Calculated properties

formula, space group, case, theory, remark, 300 K emission peak width (FWHM) for capture of a VBM hole by the 0 charge state [eV]
ScTaO4, Pnc2, Zr on Sc's site, r2SCAN with HSE06 band edges, further charges may be stable, 0.62